Calculated properties

Task: estimate the SevenNet-l3i5 (machine-learned potential) result for Ru₃Co₃Ni₂Al₄ (P2/m).
Answer: lowest optical phonon at the zone centre (negative if imaginary) 75.01 cm⁻¹

Task: estimate the DFT-PBEsol result for Sc₄Ir₃ (R3̄m).
Answer: lowest optical phonon at the zone centre (negative if imaginary) 85.95 cm⁻¹

Task: estimate the MACE-MPA-0 (machine-learned potential) result for ScInN₂ (Pmma).
Answer: lowest optical phonon at the zone centre (negative if imaginary) 94.07 cm⁻¹

Q: What does SevenNet-l3i5 (machine-learned potential) give for RhNi₃Si₂ (Pmc2₁)?
A: The lowest optical phonon at the zone centre (negative if imaginary) is 103.1 cm⁻¹.

Task: estimate the PET-OMAD-S (machine-learned potential) result for MgTaIr₂ (P4/mmm).
Answer: lowest optical phonon at the zone centre (negative if imaginary) 94.30 cm⁻¹

Q: What does rVV10 give for WMoSSe3 (P21/m)?
A: The lowest optical phonon at the zone centre (negative if imaginary) is 22.02 cm⁻¹.

Q: What does DFT-PBEsol give for Fe4CoPd2Ni (P4mm)?
A: The lowest optical phonon at the zone centre (negative if imaginary) is 77.54 cm⁻¹.

Task: estimate the PET-MAD-S 1.6 (machine-learned potential) result for Hg₂Zn₃SeTe₄ (R3m).
Answer: lowest optical phonon at the zone centre (negative if imaginary) 18.37 cm⁻¹